First-principles data

[BEEF-vdW + harmonic transition-state theory on rescaled rev-vdW-DF2 geometries and vibrations] Si diffusion into the Rh(111) surface, 1.8 Si atoms/nm², from its most stable site on the surface to that 2.15 to 4.3 Å deep (remark: not checked against measurements; the saddle leads to a state with a displaced host atom): log10 of the rate coefficient in 1/s at 200 °C = -15.5, log10 of the rate coefficient in 1/s at 300 °C = -10.6, log10 of the rate coefficient in 1/s at 400 °C = -7.1